First-principles data

H-terminated Si(100)-(2×1) (one H per dimer atom), band of the symmetric B-Cl stretch of Cl bonded to B (mixed with the Si-B stretch of B bonded to two Cl and Si; motion of the slab's own bonds; the lower in wavenumber of 2 such; one mode per cell) at the reacting site after the step Si-H* + BCl3 → Si-BCl2* + HCl, lateral cell size 1.2 nm² by rev-vdW-DF2 (remark: not checked against measurements; the product may have lower forms; less sure, as it couples to atoms that were held) → infrared intensity I⊥ (per cell, field perpendicular to the surface plane) 3.0 km/mol
HfSiO4 (hafnium silicate) (#141), Sb(Hf) center, N↑ − N↓ equivalent to 1 μB at q = 0 and 0 μB at q = -1 by HSE06 hybrid DFT (remark: one charge is never the lowest (negative U)) → mass-weighted atomic displacement between the relaxed 0 and -1 charge states 1.73 amu^½ Å, peak atomic displacement for the 0/-1 charge-state pair 0.10 Å
the second intermediate in the aqueous cleavage of the B-O bond of BF2-OSi(OH)3 (a cluster model of borosilicate glass) by HF with HCl, 3 further explicit waters, etchant at 1 mol/L, its parts already together, associative path; at this point: adduct by ωB97M-V/SMD//B3LYP-D4 → WBI of the B–O bond to the leaving group 0.60, IAO charge on the central B atom 1.09 e, intrinsic atomic orbital (IAO) charge of the departing oxygen -0.76 e
dissociation step Al(C2H5)3(ad) → Al(C2H5)2(ad) + C2H5(ad) on Al/Ir-terminated IrAl(110) precovered with 15.6 × 10¹⁴ Ir atoms/cm², simulation cell of 1.02 nm² in the surface plane by r²SCAN+rVV10//rev-vdW-DF2 (remark: the same calculation in rev-vdW-DF2 missed its lab check on clean surfaces' barriers; no saddle, as the path falls straight to the products) → peak energy of the proposed reaction pathway with respect to the gaseous reactant -3.60 eV
a-Ga-Zn-O (cation ratio Ga:Zn = 1:5), O atom (bonded to 1 Ga and 2 Zn; to 1 Ga and 3 Zn without the defect; 3.16 Å from the defect) at an O vacancy holding one H (charge -1; as H on metal; the missing O was bonded to 2 Ga and 1 Zn; nearest metals Ga at 1.6 Å, Zn at 2.0 Å, Ga at 2.9 Å, Zn at 3.0 Å and Zn at 3.3 Å) by r2SCAN meta-GGA (remark: not checked against measurements; a learned potential made the glass; metals trap two of the electrons, and in HSE06 such forms are almost never as stable as charge +1; without the cell's charged background, about 0.2 eV higher per unit of positive charge; with the core hole its sign may differ) → O 1s binding energy shift in the initial-state approximation, relative to the O mean in the pristine film -0.57 eV, O 1s binding energy shift in the initial-state approximation, relative to the same atom without the defect -0.12 eV
wurtzite ZnO (P63mc), Ag on Zn's site next to N on O's site, charge +3, spin 1/2, about Cs symmetry, nucleus: O with 3 Zn at 1.93 to 2.02 Å and 1 Ag at 2.00 Å, 3.11 Å from the atom with the most spin, mean of 2 alike by DD-PBE0 on HSE06 geometries → Fermi contact hyperfine coupling a_iso of ¹⁷O 2.06 MHz, uniaxial hyperfine constant b of the oxygen-17 nucleus (A∥ = a + 2b) 6.82 MHz, oxygen-17 quadrupole coupling constant (QCC) -2.63 MHz, site spin magnetisation (Voronoi-cell integration) -0.041 electrons
HfC (hafnium carbide) (#225), Mg(Hf) center, chemical potentials bounded by the elemental phases or spontaneous vacancy formation, competing compounds not considered by r2SCAN meta-GGA (remark: not checked against measurements) → heat of solution of bulk magnesium at the Hf-rich limit 3.82 eV, heat of solution of bulk magnesium at the C-rich limit 2.38 eV
gaseous PtCl2(tmeda), name: dichloro(tetramethylethylenediamine)platinum by G0W0@ωB97X-D3(BJ)//ωB97X-D3(BJ) (remark: not checked against measurements) → binding energy of occupied level 7, counted from the highest, with levels of like energy grouped 11.1 eV, binding energy of occupied level 8, counted from the highest, with levels of like energy grouped 12.7 eV, binding energy of occupied level 9, counted from the highest, with levels of like energy grouped 12.7 eV, binding energy of occupied level 10, counted from the highest, with levels of like energy grouped 13.5 eV, binding energy of occupied level 11, counted from the highest, with levels of like energy grouped 13.9 eV, binding energy of occupied level 12, counted from the highest, with levels of like energy grouped 14.1 eV
H adatom on the Ru(0001) surface with an initial Si areal density of 12.6 nm⁻², simulation cell of 1.59 nm² in the surface plane by r²SCAN+rVV10//rev-vdW-DF2 (remark: the same calculation in rev-vdW-DF2 missed its lab check on clean surfaces; an adsorbed state may be short-lived; the layer has a lower arrangement that the search missed; the search may have missed a lower arrangement of the layer) → energy of formation from H2(g) -0.73 eV
reaction of the OH⁻ anion with InF2(H2O)–NHIn(OH)2(H2O) (model compound for InN) that cleaves the In–N linkage in water, 3 more waters included explicitly, 1 mol dm⁻³ etchant, proceeds by hydrolysis by LC-ωPBE-D3(BJ)/SMD//B3LYP-D4 (remark: this method missed its lab check; includes the metal's uptake of water; the metal may hold too few waters; forms with a further bridge, which can be much lower, were left out) → ΔG of the reactant complex vs. separated reactants (25 °C) -61.8 kJ mol⁻¹, Gibbs free energy of activation for In–N bond cleavage at 25 °C relative to the separated reactants 4.3 kJ mol⁻¹, Gibbs free energy of the product complex relative to the separated reactants at 25 °C -72.9 kJ mol⁻¹
W (tungsten), Zr(W)-V(W) complex, most stable configuration on the diffusion path by RPBE (remark: the same calculation in PBEsol missed its lab check) → V_rel -0.7 Å^3
reaction Al(CH3CH(CH2)CH3)2(N(CH3)2)* → Al(CH3CH(CH2)CH3)(N(CH3)2)* + CH3CH(CH2)CH3* on Al-terminated D023-ZrAl3(110) by optB88-vdW//rev-vdW-DF2 (remark: the same calculation in rev-vdW-DF2 missed its lab check; no saddle was found on the path) → barrier along the proposed path, relative to the adsorbed reactant 0.18 eV, peak energy of the proposed reaction pathway with respect to the gaseous reactant -1.95 eV
bilayer GaS (parallel orientation) at sliding coordinate 0.5 (0 = AbbA BccB, 1 = AbbA CaaC), at 1 GPa vertical pressure, sites listed from the bottom up, capitals for anions by optB86b-vdW (remark: not checked against measurements) → relative energy (enthalpy) with respect to AbbA BccB stacking 21.22 meV per unit cell, interlayer spacing d (between the facing atomic planes) 3.077 Å
a-In-Ga-O (cation ratio In:Ga = 1:5), O atom (bonded to 3 Ga; 3.41 Å from the defect) at an O vacancy (charge 0; the missing O was bonded to 3 Ga; nearest metals Ga at 1.4 Å, Ga at 1.7 Å, Ga at 2.8 Å, Ga at 3.1 Å and Ga at 3.3 Å) by r2SCAN meta-GGA (remark: not checked against measurements; a learned potential made the glass; includes a lasting rearrangement of the glass; with the core hole its sign may differ) → O 1s binding energy shift in the initial-state approximation, relative to the O mean in the pristine film -0.70 eV, O 1s binding energy shift in the initial-state approximation, relative to the same atom without the defect 0.02 eV
unsupported (111) nanosheet comprising 6 cationic layers of m-Hf0.5Zr0.5O2 (P21/c), Hf and Zr in alternate planes, bare, doped with 1 Si for Hf per 49 Å² cell, dopants in the outermost cation layer by one-shot HSE06 on r²SCAN+rVV10 orbitals and geometries (remark: not checked against measurements; includes a lasting rearrangement of the host; the k-mesh can miss a band edge) → ionisation energy I for the face near the dopant sites 8.04 eV, ionization energy (IE) on the side opposite the dopants 7.73 eV, electron affinity (EA) at the face closest to the dopants 2.77 eV, EA (far face) 2.46 eV, computed Eg (counting any surface states) 5.27 eV
amorphous indium gallium zinc oxide with an atomic ratio of In:Ga:Zn = 1:4:1, O atom (bonded to 1 In, 2 Ga and 1 Zn; 2.39 Å from the defect) at an O vacancy holding two H (charge +2; as one H on metal and a hydroxyl; the missing O was bonded to 1 In, 1 Ga and 1 Zn; nearest metals Ga at 2.1 Å, Zn at 2.2 Å, In at 2.7 Å, Ga at 2.8 Å and Zn at 3.1 Å) by r2SCAN meta-GGA (remark: such values missed their lab check; a learned potential made the glass) → ¹⁷O NMR quadrupolar coupling parameter C_Q 1.52 MHz, asymmetry parameter η of the electric field gradient tensor 0.68
180° ferroelectric domain wall parallel to (010) in the polar orthorhombic (Pca2_1) phase of Zr0.875Ce0.125O2, opposite tetragonal pattern on the two sides, polar layers in registry, local Pbca structure, one random alloy configuration, 168-site supercell by r²SCAN on r²SCAN+rVV10 geometries (remark: not checked against measurements) → domain wall energy per unit area -12 mJ/m²
monoclinic HfO2 (P21/c), Ti on Hf's site next to interstitial O, charge +1, C1 symmetry by r2SCAN meta-GGA → length of the defect's O-O bond 1.389 Å, net spin magnetic moment 1 μB
a-In-Zn-O (cation ratio In:Zn = 1:1), O atom (bonded to 3 In; 1.61 Å from the defect) at an O vacancy (charge +2; the missing O was bonded to 4 In; nearest metals In at 2.2 Å, In at 2.3 Å, In at 2.4 Å, In at 2.8 Å and Zn at 3.2 Å) by LAK on r²SCAN geometries (remark: such values missed their lab check; a learned potential made the glass) → ¹⁷O NMR quadrupolar coupling parameter C_Q 3.17 MHz
cristobalite-like germanium diselenide (#122), B(i) center by r²SCAN+rVV10 with HSE06 band edges (remark: a lower state may be missing; a further charge may be stable) → lowest thermodynamically stable charge state -3 e
(101) surface of α-cristobalite SiO2 with 4.9 Q³ silanols/nm², band of the bend of OH bonded to Hf and Si (mixed with the Si-O stretch of OH bonded to Si; bend of OH bonded to Si; the higher in wavenumber of 2 such; 2 modes per cell) at the reacting site before the step Hf-O-H* + GaMe3 → Hf-O-GaMe2* + CH4 (earlier: HfCl4 binds at O-H and loses Cl as HCl, then H2O replaces the grafted group's Cl with OH, releasing HCl (three times)), lateral cell size 1.6 nm² by r²SCAN+rVV10 (remark: not checked against measurements) → infrared intensity I⊥ (per cell, field perpendicular to the surface plane) 17 km/mol
monoclinic zirconia, Ge(Zr)-La(Zr) complex, charge -1, atom: O with 1 Ge at 1.83 Å, 1 Zr at 2.14 Å and 1 La at 2.34 Å, 1.8 Å from the defect by PBEsol ΔSCF on r²SCAN geometries (remark: such values missed their lab check) → O 1s binding energy shift with respect to the corresponding site in the pristine bulk -0.21 eV, O 1s XPS chemical shift vs. the mean of all oxygen sites in the defect-free crystal -0.44 eV
NH2/NH-terminated β-Si3N4(0001) (6.0 NH2/nm², 6.0 NH/nm²), etch step (*N)2(*NH)Si(OH) + H2O(g) + NH3(g) → (*N)2Si(OH)2···*NH2 + NH3(g) (H2O adding across the Si-N back bond (to *NH), with NH3 as the proton's relay), periodic slab with a lateral area of 1.50 nm² by HSE06-D3(BJ)//r²SCAN+rVV10 (remark: the saddle covers only a later part of the step) → computed transition-state bandgap of the thin slab with surface states 4.14 eV
CH3OH* → CH2OH* + H* on Ir(211) precovered with 12.8 F/nm², simulation cell of 1.09 nm² in the surface plane by optB88-vdW//rev-vdW-DF2 (remark: not checked against measurements) → energy of reaction with all species adsorbed separately 0.35 eV
4H-silicon carbide (#186), C(Si)-N(C) complex, 4H polytype, charge -1, on the Si site with 4 C at 1.88 to 1.89 Å and the C site with 4 Si at 1.88 to 1.90 Å, atom: N with 3 Si at 1.77 Å, part of the defect by r2SCAN meta-GGA → ground-state Bader charge of N -2.27 e
TiN(111), with a full layer of F in the places of the next N, band of the symmetric Ti-F stretch of F bonded to three Ti (mixed with the motion of the slab's own bonds; the lower in wavenumber of 2 such; 11 modes per cell), lateral cell size 0.9 nm² by r²SCAN+rVV10 (remark: such values missed their lab check in r2SCAN+rVV10; an idealized termination; less sure, as it couples to atoms that were held) → harmonic band position averaged over modes with intensities as weights 431 cm-1
amorphous indium gallium zinc oxide with an atomic ratio of In:Ga:Zn = 1:3:2, O atom (bonded to 3 Ga; 2.90 Å from the defect) at an O vacancy (charge 0; the missing O was bonded to 1 In and 2 Ga; nearest metals Ga at 1.8 Å, In at 1.8 Å, Ga at 2.8 Å, Ga at 3.3 Å and Zn at 3.3 Å) by LAK on r²SCAN geometries (remark: such values missed their lab check; a learned potential made the glass) → ¹⁷O NMR quadrupolar coupling parameter C_Q 4.71 MHz
θ-alumina, N(O)-V(Al) complex, charge -3, spin 1/2, on the Al site with 4 O at a mean 1.77 Å and the O site with 3 Al at a mean 1.83 Å, about Cs symmetry, nucleus: Al with 5 O at 1.87 to 2.06 Å and 1 N at 1.92 Å, 1.92 Å from the atom with the most spin, mean of 2 alike by r²SCAN on HSE06 geometries → e²qQ/h of ²⁷Al -6.71 MHz, site spin magnetisation (Voronoi-cell integration) -0.001 electrons
amorphous Ga-Zn oxide (Ga:Zn = 1:2), O vacancy (charge +1; the missing O was bonded to 2 Ga and 1 Zn; nearest metals Zn at 1.4 Å, Ga at 2.1 Å, Ga at 2.5 Å, Ga at 2.7 Å and Ga at 3.3 Å) by HSE06 hybrid DFT (remark: not checked against measurements; a learned potential made the glass) → E(q) − [E(q+1) + E(q−1)]/2 (positive means charge state q is never stable) 1.13 eV
NaCl (Fm-3m), in shear on (111) along [11-2], other stresses relaxed by r2SCAN meta-GGA → lowest vibrational frequency of a small supercell strained 21% in shear (rigid translations removed, imaginary shown as negative) 1.58 THz, lowest vibrational frequency of a small supercell strained 24.5% in shear (rigid translations removed, imaginary shown as negative) 0.93 THz
free pair of neutral tantalum and lead atoms, lowest state found, referenced to the free atoms by scalar-relativistic CCSD(T) (remark: not checked against measurements) → pair interaction energy at an interatomic distance of 1 Å 343.5 eV, pair interaction energy at an interatomic distance of 1.1 Å 220.8 eV
O interstitial in low-density amorphous InGaZnO4 (4.75 g/cm³), average over sites by HSE06 + transition-state theory with r²SCAN prefactors (remark: a learned potential made the glass; not checked against measurements; it may sooner change its charge at most sites; a lower hop is often missed) → log10 of the O-O bond-switching rate per second to another O pair over the lowest barrier, charge 0, T = 100 °C -7.7, log10 of the O-O bond-switching rate per second to another O pair over the lowest barrier, charge 0, T = 250 °C -1.7, log10 of the O-O bond-switching rate per second to another O pair over the lowest barrier, charge 0, T = 400 °C 1.6